Sr2CaRuO6 [I4/m] | r2SCAN (remark: without LO-TO splitting) | highest-frequency Γ mode without LO–TO splitting 753 cm⁻¹